Calculated properties

PET-OMat-S (machine-learned potential) gives FeCo3B2 (Fmm2) a cell volume per atom of 8.8 Å³/atom. r²SCAN+D3(BJ)-ATM predicts that a neutral missing indium atom (site 2 of 6) in triclinic In$_6$SSe$_5$ (P1, #1) (36-atom supercell, referenced to the pure elements) (remark: doubtful: it includes the strain energy of another functional's geometry) has a formation energy E$_f$ of 2.84 eV. DFT (PBEsol) predicts that the (110) surface of half-Heusler ScNiSb (F-43m) (10.7 Å film) has an average nearest-neighbor distance of 2.536 Å, a distance between the top and bottom atomic planes of the slab of 8.781 Å and a minimum nearest-neighbour distance of 2.411 Å. Measurements on the (110) surface of Ag (Fm-3m) find a work function of 4.52 eV (single crystal, (110) face, photoelectric). DFT-LDA predicts that a (110)-oriented fcc silver surface (4.2 Å slab) has an E$_{vac}$ − E$_F$ of 4.76 eV. r2SCAN meta-GGA gives a neutral missing ruthenium atom in CsCl-type ruthenium aluminide (cell size N$_{atoms}$ = 32) a mean outward relaxation of the nearest neighbours around the defect of 0.020 Å and a displacement d$_{max}$ of the most displaced host atom of 0.021 Å. In the lab, In2O3 (Ia-3) shows an electron affinity of 4.5 eV. DFT (PBEsol) gives a (100)-oriented Rh2O3(II)-type indium oxide surface (16.0 Å slab) a conduction band minimum below the vacuum level of 5.00 eV. r²SCAN+D3(BJ) predicts that a free-standing 2D crystal of tolbachite (copper(II) chloride) (3 monolayers) has an average nearest-neighbor distance of 2.277 Å, a vertical distance between the top and bottom atoms of 14.23 Å and an average spacing between neighboring layers of 5.753 Å. r²SCAN+D3(BJ) gives a free-standing 2D crystal of rhombohedral Sb$_2$SeTe$_2$ (R3m, #160) (2 monolayers) (remark: doubtful) a valence band maximum below the vacuum level of 4.56 eV.